Computed values

otherwise H-covered Ge(001)-2×1, reaction Si3H8(g) → SiH(SiH3)2* + H* (dissociative adsorption; SiH(SiH3)2 goes to the Ge atom and H to the Sn atom) at the two atoms of one dimer (bare Ge and bare Sn), 2.56 nm² cell
functional: r2SCAN+rVV10
r(Si-Ge), bond formed, in the product geometry: 2.40 Å
r(H-Sn), bond formed, in the product geometry: 1.72 Å